First-principles data

1. clean β-Si3N4(0001) surface, C atom (bonded to 3 F and C; one of 2 alike) of intact adsorbed hexafluoroacetylacetone (enol), surface concentration Γ = 0.67 nm⁻²: r²SCAN ΔSCF on r²SCAN+rVV10 geometries (remark: its lab check passed, but had no case like this; the surface is metastable, as it has a lower form; at best metastable, as a reacted form is lower) C 1s binding energy (referenced to the vacuum level of the adsorbate-free surface, calibrated to one measured line) 297.60 eV
2. non-polar orthorhombic (Pbcn) HfO2 with N on 3.12% of the anion sites and H on 3.12% of the anion sites, Hf32O60N2H2 supercell, zero stress: r²SCAN+rVV10 (remark: not checked against measurements) shortest axis of the pseudocubic unit cell 4.914 angstrom, intermediate pseudo-cubic cell parameter 5.205 angstrom, longest pseudocubic lattice constant 5.704 angstrom
3. In-Ga-Zn oxide (amorphous, 1:2:1 metal atomic ratio), O atom (neighbours Ga at 1.95 Å (which has 4 O), Ga at 1.95 Å (4 O), In at 2.25 Å (5 O), Zn at 2.32 Å (4 O); 1.58 Å from the defect) at an O vacancy (charge +2; the missing O was bonded to 1 In, 1 Ga and 1 Zn; nearest metals Ga at 1.9 Å, Zn at 2.1 Å, In at 3.0 Å, In at 3.1 Å and In at 3.4 Å): r²SCAN ΔSCF (remark: not checked against measurements; a learned potential made the glass; the structure isn't a minimum in HSE06; includes a lasting rearrangement of the glass; without the cell's charged background, about 0.2 eV higher per unit of positive charge) O 1s core-level shift (CLS) from the mean O binding energy in the pristine film 1.02 eV
4. 2×1 reconstruction of the clean Ge(001) surface, reaction SnCl2(g) → SnCl2* (addition to dangling bonds; the Sn atom bridges the two sites) at neighbouring atoms of two dimers in one row (bare Ge and bare Ge), slab model with a 2.56 nm² lateral cell: RPBE//r²SCAN+rVV10 (remark: not checked against measurements; other bonds change too) reaction energy with the separated reactants as the zero of energy, to the product -0.93 eV
5. In_6 on clean C54 TiSi2(001), lowest-energy 3D or upright configuration: r²SCAN+rVV10 (remark: the thin slab distorts; the surface is metastable, as it has a lower form) shortest In-In distance in the cluster 2.90 angstrom, nearest-neighbor distance to a surface Si atom 2.75 angstrom, total Bader charge of the cluster -0.09 e, Hirshfeld-partitioned net spin moment on the supported cluster 0.0 μB, cluster adhesion energy referenced to the unrelaxed gas-phase cluster in its supported shape (positive means bound) 8.63 eV
6. adsorbate-free monoclinic HfO2(001) surface, ordered monolayer of the phosphonic acid C6H2F5O3P (R-PO(OH)2 → RPO3H* + H*, R = pentafluorophenyl, H* on a surface anion), 1-molecule cell, 1.9 molecules/nm²: rev-vdW-DF2 (remark: not checked against measurements; the surface may rebuild to a lower form; protons moved, so the layer isn't quite the equation's product; includes a rearrangement of the surface; the reference surface relaxed to a lower form) SAM formation energy per molecule vs the unfunctionalized surface and gas-phase precursor (negative if exothermic) -4.50 eV, energy change per unit area on reaction of the gas with the uncoated surface (negative if energy is released) -8.5 eV/nm²
7. Mo replacing Co at the Σ11 (113)[1-10] STGB in fluorite-structure CoSi2, 1 solute atom per 0.94 nm²: r2SCAN (remark: not checked against measurements) segregation energy from its most stable form, off the lattice sites beside an empty Co site, in bulk CoSi2 (negative if bound) (most stable site) -1.75 eV
8. sinoite (Si2N2O), C_{N}-V_{N} pair, charge +2, atom: N with 4 Si at 1.79 to 2.04 Å, 4.5 Å from the defect: r2SCAN net Bader charge on N in the ground state -2.31 e, Δq_Bader(N) relative to the pristine bulk 0.00 e
9. In-Ga-Zn oxide (amorphous, 4:1:1 metal atomic ratio), H atom (of a hydroxyl; nearest O at 0.968 and 2.38 Å; its O has In at 2.21 Å (which has 5 O), In at 2.39 Å (5 O), In at 2.41 Å (5 O)) at interstitial H (charge -1; as a hydroxyl; nearest metals In at 2.6 Å, In at 2.7 Å, In at 2.7 Å, In at 2.7 Å and In at 2.7 Å): HSE06 on r²SCAN geometries (remark: such values missed their lab check, which had only other elements; a learned potential made the glass; the structure isn't a minimum in HSE06; it may ionize in a larger cell; metals trap two of the electrons, and in HSE06 such forms are almost never as stable as charge +1) C_Q (e²qQ/h) of ²H 0.292 MHz, electric field gradient asymmetry parameter 0.02
10. ordered In0.75Al0.25As (P-43m, #215), Rh_{In}, ordered alloy: r²SCAN+rVV10 with HSE06 band edges ZPL (e⁻ capture at q = +1) 0.62 eV, reorganization energy for electron capture by the q = +1 defect 0.19 eV, avg. phonon energy (e⁻ capture at q = +1) 22 meV, lower bound on the Huang–Rhys factor S for electron capture in charge state +1 8.3, classical nonradiative multiphonon (NMP) barrier for electron capture in charge state +1 0.26 eV, emission bandwidth at room temperature for electron capture by a center of charge +1 0.24 eV
11. bixbyite In2O3, Os_{In}, charge +3, spin 1, on the In site with 6 O at a mean 2.19 Å, about C2 symmetry, nucleus: In with 6 O at 2.10 to 2.34 Å, 3.41 Å from the atom with the most spin, mean of 2 alike: r²SCAN on HSE06 geometries quadrupolar coupling constant CQ of ¹¹⁵In 178 MHz, spin-up minus spin-down electron count in the atom's Voronoi cell 0.010 electrons
12. B-Y co-doped h-BN-like AlN (4.17% B, 4.17% Y of cation sites), constrained to be planar, fully relaxed, single Al44B2Y2N48 SQS: r²SCAN+rVV10 ECN of N 4.0, d_mean(N), bond length 1.907 angstrom
13. BP (space group F-43m) doped with 6.7×10²⁰ cm⁻³ C occupying 1.56% of the B sublattice, periodic dopants in the neutral charge state, lattice vectors of the r2SCAN-relaxed undoped host: r2SCAN (remark: not checked against measurements) average linear lattice strain if the cell were allowed to relax -0.106 %, relative change in lattice parameter per unit dopant concentration -1.59 Å^3, theoretical change in Eg due only to the lattice strain from the dopants -0.004 eV
14. Ag(111)-supported In2 cluster, lowest in energy among the flat-lying isomers: r²SCAN+rVV10 shortest In-In distance in the cluster 3.04 angstrom, nearest-neighbor distance to a surface Ag atom 2.81 angstrom, total Bader charge of the cluster 0.56 e, Hirshfeld-partitioned net spin moment on the supported cluster 0.0 μB, cluster adhesion energy referenced to the unrelaxed gas-phase cluster in its supported shape (positive means bound) 3.64 eV
15. the reactant complex of the gas-phase protolysis Cu(dmap)2 + (CH3)2NNH2 → Cu(CH3N(CH3)NH)(dmap) + Hdmap, doublet; Hdmap: 1-dimethylamino-2-propanol, dmap: 1-dimethylamino-2-propoxide: PW6B95-D3(BJ)//ωB97X-D3(BJ) (remark: not checked against measurements) H − H(separated reactants) at 298 K -46.5 kJ/mol
16. w-AlN, Cr_{Al}, total spin moment of 3 μB in the 0 charge state and 4 μB in the -1 charge state: HISS configuration coordinate displacement ΔQ for the 0/-1 transition 1.07 amu^½ Å, max. atomic displacement, 0/-1 0.14 angstrom